First-principles data

formula	symmetry	system	method	remark	surface formation energy [J m-2]
N3Pt2Ti4	P-3m1, trigonal	(0001) facet	r2SCAN	-	1.1
ZrMnAl	Imma	(013) surface	r2SCAN	-	1.9
HfSnO4	Pmmm	(110) surface	r2SCAN	may be polar	1.5
Cs3Sc8Se16Zr3	R3m, rhombohedral	(0001) facet	PBEsol	-	0.3
Zr3AlGe2Si3	Cmcm	(001) surface	r2SCAN	-	1.6
TiTa2	P42/mnm	(301) surface	r2SCAN	-	2.4
N8Sr2Zr5	C2/m, monoclinic	(20-1) facet	r2SCAN	-	0.8
Zr4W3Mo3Re2	P-6m2	(11-22) surface	r2SCAN	-	3.0
LiSrLaTeO6	Pc	(010) surface	r2SCAN	-	1.1
Hf2O9V2	Cmce, orthorhombic	(201) facet	r2SCAN	-	0.6
FI6Nb3	Cmce, orthorhombic	(130) facet	r2SCAN+rVV10	-	0.2
C15 HfW2	Fd-3m, cubic	(110) facet	PBEsol	-	3.4
CGa3Ta2Zr3	P4/mmm, tetragonal	(103) facet	r2SCAN	-	1.7
Al4BiSb3	Pmn21, orthorhombic	(120) facet	r2SCAN+rVV10	-	0.6
Ge2NaNi2	I4/mmm, tetragonal	(105) facet, spin polarisation off	r2SCAN	-	0.8
CsNbO6Te	P4122, tetragonal	(100) facet	r2SCAN	may be polar	1.2
Te2O5	P21	(001) surface	r2SCAN	-	0.5
CuMg23Cd7GaO32	Cm	(100) surface	r2SCAN	may be polar	1.3
BeCa7F48Mg16	Pm, monoclinic	(100) facet	r2SCAN	-	0.6
CoFeHf	Imma, orthorhombic	(011) facet	r2SCAN	-	2.5
As4MgSc3	Pm-3m, cubic	(100) facet	r2SCAN	-	0.7
Mg2CuZn3	R-3m	(01-12) surface	r2SCAN	-	1.2
cinnabar-type mercury(II) selenide	-	(10-10) facet	r2SCAN+rVV10	-	0.3
Mn3Co8Si5	Pm-3m	(210) surface	r2SCAN	-	2.5